Calculated properties

formula & case & method & remark & aluminum-carbon distance in the activated complex (bond being broken) [Å] & abs(ν_imag) at the TS, rigid slab [cm-1] & transition-state net Bader charge of the adsorbate [e] & zero-point energy contribution to the forward activation barrier [eV] \\
\hline
decomposition of Al(C₂H₅)₃Cl* to Al(C₂H₅)₂Cl* + C₂H₅* on D0₂₃-structured (I4/mmm) ZrAl₃(110) with Al termination & - & rev-vdW-DF2 & - & 3.43 & 40 & -0.86 & 0.00 \\
elementary step Al(CH₃)₂Cl* ⟶ Al(CH₃)Cl* + CH₃* on RuAl(100) (Al termination) precovered with 1.9 PF₃/nm² & A = 1.07 nm² & rev-vdW-DF2 & the surface itself rearranges & 3.71 & 145 & -0.37 & -0.05 \\